First-principles data

r²SCAN predicts that ordered LaCu2As0.5P1.5 (Amm2) has a formation energy of -0.82 eV/atom.
GGA-PBEsol gives ordered Hf0.5Zr0.25Ti0.25N (R-3m) a formation energy of -1.88 eV/atom.
PET-MAD-S 1.6 (machine-learned potential) predicts that Hf2ZrN (Pnna) has a formation energy of -1.04 eV/atom.
SCAN+rVV10 gives beta-Sr2SiO4 (P21/c) (remark: doubtful: it includes the strain energy of another functional's geometry) a formation energy of -3.40 eV/atom. Measurements on Sr2SiO4 (P21/c) find a formation enthalpy of -2329 kJ/mol (monoclinic).
OFR2 predicts that In3Ga5C6 (Pm) (remark: doubtful: it includes the strain energy of another functional's geometry) has a formation energy of 0.65 eV/atom.
MS-B86bl gives Hf2Fe3Sn (P63/mmc) (remark: doubtful: it includes the strain energy of another functional's geometry) a formation energy of -0.33 eV/atom.
optB88-vdW gives Ga4AlBN4Sb2 (Cm) a formation energy of -0.15 eV/atom.
OFR2 gives YTaAl (P4/nmm) (remark: doubtful: it includes the strain energy of another functional's geometry) a formation energy of -0.23 eV/atom.
MS-PBEl gives ScIrO4 (P21/c) (remark: doubtful: it includes the strain energy of another functional's geometry) a formation energy of -1.74 eV/atom.
OFR2 gives LuPo (Fm-3m) (remark: doubtful: it includes the strain energy of another functional's geometry) a formation energy of -0.75 eV/atom.
HSE predicts that Y6Ag4AlGa (I4/mmm) (remark: doubtful: it includes the strain energy of another functional's geometry) has a formation energy of -0.44 eV/atom.
optB88-vdW predicts that RuCo2Cu2Al5 (Amm2) (remark: doubtful: it includes the strain energy of another functional's geometry) has a formation energy of -0.47 eV/atom.
GGA-PBEsol predicts that HfRuPdGa (I-4m2) has a formation energy of -0.67 eV/atom.
optB88-vdW predicts that ZrNbCAs (P-3m1) (remark: doubtful: it includes the strain energy of another functional's geometry) has a formation energy of -0.90 eV/atom.
r²SCAN gives TiMn2S6 (C2/m) (remark: doubtful: it includes the strain energy of another functional's geometry) a formation energy of -1.04 eV/atom.
GGA-PBEsol gives YAgTiS4 (Imma) a formation energy of -1.35 eV/atom.